Simulation summary

[DFT (r2SCAN)] RhCo3Ni2 (P3m1): calculated band-gap energy = 0.0 eV
[r2SCAN+D3(BJ)-ATM] AgCN4H4 (P-1), Pt(Ag) center, 1 in 4: energy of substitution = 1.4 eV
[DFT (r2SCAN)] Fe4CoAl, (110) film, about 8 Å thick: calculated band-gap energy = 0.0 eV
[hybrid DFT (HSE06)] (001)-oriented Cu7GaAl4 surface (P-1), 12.6 Å film: WF = 4.6 eV
[DFT (r2SCAN)] Ca3Co2O6 (R-3c), Pt(Co) center (site 1 of 2), 1 in 8: total spin magnetic moment of the cell = 11 Bohr magnetons, largest atomic spin magnetic moment = 2.831 Bohr magnetons
[hybrid DFT (HSE06)] (11-20)-oriented wurtsalt ZnZrN2 surface, 4.9 Å film: mean nearest-neighbor separation = 1.941 Å, slab thickness between the outermost nuclei = 3.665 Å, smallest interatomic separation = 1.843 Å
[DFT (PBEsol)] Gd2GeO5 (P21/c): formation energy = -2.9 eV per atom
[DFT (r2SCAN)] (001)-oriented Ti3Ga2N surface (P4132), 5.1 Å film: calculated band-gap energy = 0.0 eV
[DFT-LDA] (110)-oriented WMo2Cr surface (F-43m), 8.7 Å film (remark: doubtful): WF = 4.6 eV
[DFT (r2SCAN)] Ir (I4/mmm), Re(Ir) center, 1 in 36: DOS within ~0.4 eV of EF = 0.883 states/eV per atom
[hybrid DFT (HSE06)] (100)-oriented CaCu9Cd2 surface (P4/mbm), 4.1 Å film: DOS within ~0.2 eV of EF = 0.366 states/eV per atom
[hybrid DFT (HSE06)] tetragonal Mg2TiO4, Te(Ti) center, 1 in 4 (remark: doubtful: two programs disagree under PBEsol): energy of substitution = 8.3 eV
[r2SCAN+rVV10] (010)-oriented LaY5Sb6 surface (C2/m), 19.6 Å film: DOS within ~0.2 eV of EF = 0.202 states/eV per atom
[vdW-DF3-opt2] (010)-oriented Sc7Rh2Se2 surface (Imm2), 14.0 Å film (remark: doubtful: it includes the strain energy of another functional's geometry): γ_surf = 1.9 J/m^2
[hybrid DFT (HSE06)] In2CoNiSb2 (R3m): calculated band-gap energy = 0.0 eV
[r2SCAN+SOC] ScZrPd4Ga2 (P-6m2), Au substituting for Pd (next to 3 Ga, 4 Pd, 3 Sc and 1 Zr), 1 in 16 (remark: doubtful: it includes the strain energy of another functional's geometry): energy of substitution = 0.2 eV